{"formula": "ordered Cd0.5Hg0.5S", "sg": "P-4m2", "xc": "PET-OMAD-S (machine-learned potential)", "mean atomic volume [A^3/atom]": 25.0}